crystal & symmetry & system & theory & Ni–O nearest-neighbour bond length for charge -3 [Å] & displacement of Ni from the lattice site in charge state -3 [Å] \\
\hline
B-Nb$_2$O$_5$ & No. 15 & Ni$_{\mathrm{Nb}}$ & HSE06 hybrid DFT & 1.97 & 0.16 \\